Simulation summary

* cubic MgO (magnesia) (Fm-3m), C<sub>O</sub>, charge +3, spin 1/2, about Cs symmetry, nucleus: O with 1 C at 1.43 Å and 5 Mg at 2.11 to 2.41 Å, 1.43 Å from the atom with the most spin, mean of 2 alike: hybrid DFT (HSE06) (remark: this charge is never the stable one) principal ¹⁷O hyperfine value (smallest in size) 2.20 MHz, principal ¹⁷O hyperfine value (middle in size) 4.58 MHz, principal ¹⁷O hyperfine value (largest in size) -50.8 MHz, core-polarization part of the isotropic ¹⁷O hyperfine coupling 13.3 MHz
* Cu<sub>2</sub>O(100) with 5.6 bridging OH/nm² (model of native copper oxide), reaction C6H11* + H2O → C6H12O + H* at a full inhibitor layer of 3-hexyne (bound by hexyne + H* → C6H11*; 2.8 per nm²), lateral cell area: 1.43 nm²: rev-vdW-DF2//r²SCAN+rVV10 (remark: r2SCAN+rVV10 missed its lab check on layers' densities and losses) reaction energy (from the separated reactants to the adsorbed products) -0.59 eV, reaction energy (from the separated reactants to the separated products) 1.32 eV, reaction energy (from the separated reactants to the separated products, with the surface annealed) 0.37 eV, desorption energy of the gaseous product 1.91 eV
* isolated slab with 5 metal-atom layers built from bulk P42/nmc HfO<sub>2</sub> in the (101) orientation, reference cell for hkl: 3.6 × 3.6 × 5.2 Å, adsorbate loading per face: 5 H<sub>2</sub>O per 45 Å²: LDA on r²SCAN+rVV10 geometries (remark: not checked against measurements) energy of the crystal that it was cut from relative to the bulk monoclinic (P21/c) phase 114.6 meV per cation
* bare Mo(110), ordered monolayer of the thiol C11H24S (R-SH → RS* + ½ H2, R = undecyl), 4.77 molecules per nm², 1 per cell: rev-vdW-DF2 (remark: this kind of calculation missed its lab check; such changes were mostly too negative) change in work function on coating -2.14 eV
* zinc-blende gallium(III) antimonide (F-43m), B<sub>Sb</sub>, [defect] = 1×10²⁰ cm⁻³, q = -2, ignoring scattering from mobile carriers: HSE06 (partly with r²SCAN force constants) + T-matrix and Boltzmann transport (remark: the same calculation in r2SCAN missed its lab check on dopants that give free carriers) lattice thermal conductivity at 300 K (with only the defect's mass change) 29.5 W/(m K)
* amorphous In2O3, O atom (neighbours In at 2.06 Å (which has 5 O), In at 2.09 Å (5 O), In at 2.13 Å (6 O); 2.43 Å from the defect) at an O vacancy (charge +1; the missing O was bonded to 4 In; nearest metals In at 1.9 Å, In at 2.2 Å, In at 2.3 Å, In at 2.6 Å and In at 3.6 Å): DFT (r2SCAN) (remark: a learned potential made the glass; it may ionize in a larger cell; this form is never the stable one in HSE06) net s spin on the atom (in its PAW sphere) 0.004 electrons, net p spin on the atom (in its PAW sphere) 0.027 electrons
* gas-phase dissociation TeH(NHMe) → Te(NHMe) + H: CCSD(T)//ωB97X-D3(BJ) (remark: not checked against measurements) bond dissociation energy at 0 K 2.59 eV
* the intermediate in the aqueous cleavage of the Si-O bond of Si(NH2)(OH)2-OSiH3 (a cluster model of silicon oxynitride) by OH⁻, 3 further explicit waters, etchant at 1 mol/L, associative path; at this point: adduct: B3LYP-D4/C-PCM Si-O distance (bond to the leaving group) 1.800 Å
* gaseous HfCl, name: hafnium monochloride: ωB97X-D3(BJ) Hirshfeld charge on the Hf atom 0.20 e, Hirshfeld charge on the Cl atom -0.20 e, Hirshfeld spin population on the Hf atom 1.00, Hirshfeld spin population on the Cl atom 0.00
* interstitial B at the Σ5 (310)[001] symmetric tilt grain boundary in fluorite CoSi2, solute concentration per unit boundary area: 1.12 nm⁻²: DFT (r2SCAN) (remark: a lower structure may exist) shortest B-Si distance 2.04 Å, shortest B-Co distance 2.12 Å, Bader charge of the B solute -1.61 e, expansion normal to the boundary, relative to the clean one 0.03 Å
* polar orthorhombic (Pca21) Hf0.5Zr0.5O2 with Ce on 6.25% of the cation sites, (111) film at +1% biaxial strain, one quasi-random Hf15Zr15Ce2O64 cell, uniform polarization reversal with oxygen crossing the cation planes, through Pbcm: DFT (LDA) (remark: the same calculation in r2SCAN+rVV10 missed its lab check; real films switch at far lower fields) intrinsic coercive field from the path's steepest slope (forward) 16.9 MV/cm, intrinsic coercive field from the path's steepest slope (backward) 17.3 MV/cm
* gas-phase fragmentation of the NbFCl<sub>2</sub>⁻ anion to NbFCl⁻ and atomic chlorine: ωB97M-V//ωB97X-D3(BJ) (remark: not checked against measurements; a ground state's spin is unsure) dissociation energy at 0 K 4.91 eV
* C (Fd-3m), In on C's site, in its lowest form at each charge: DD-r²SCAN relaxation volume (charge 0) 16.1 Å³, slope of the formation energy with tensile biaxial strain in the (001) plane (charge 0) -843 meV/%, slope of the formation energy with tensile strain under uniaxial stress along [110] (charge 0, minimum over orientations) -457 meV/%, slope of the formation energy with tensile strain under uniaxial stress along [110] (charge 0, maximum over orientations) -377 meV/%
* amorphous oxide with a metal composition of In:Ga:Zn = 1:4:1, O atom (neighbours Ga at 1.88 Å (which has 4 O), Ga at 2.00 Å (5 O), Ga at 2.14 Å (6 O); 2.95 Å from the defect) at an O vacancy (charge +1; the missing O was bonded to 1 In and 1 Ga; nearest metals Ga at 1.9 Å, In at 1.9 Å, Ga at 2.7 Å, Zn at 3.0 Å and Ga at 3.6 Å): HSE06 on r²SCAN geometries (remark: not checked against measurements; a learned potential made the glass; this form is never the stable one in HSE06) isotropic ¹⁷O hyperfine coupling -27.5 MHz, principal ¹⁷O hyperfine value (smallest in size) -19.9 MHz, principal ¹⁷O hyperfine value (middle in size) -20.1 MHz, principal ¹⁷O hyperfine value (largest in size) -42.3 MHz
* gas-phase ion-pair dissociation e⁻ + RuOF2 → RuF2⁺ + O⁻ + e⁻: ωB97M-V//ωB97X-D3(BJ) (remark: not checked against measurements; unsure, as CCSD(T) disagrees) thermochemical threshold energy at 0 K 12.81 eV
* gaseous GeCl3I⁺, doublet, cation of: trichloroiodogermane: ωB97X-D3(BJ) shortest Ge-Cl distance (center to ligand) 2.070 Å, longest Ge-Cl distance (center to ligand) 2.088 Å, Ge-I distance 2.626 Å, smallest Cl-Ge-Cl angle 115 degrees, largest Cl-Ge-Cl angle 116 degrees, smallest Cl-Ge-I angle 93 degrees